First-principles data

Compound	Space group	Method	Calculated lowest direct bandgap [eV]
HAlO2	No. 59	PBE+D3(BJ)	5.063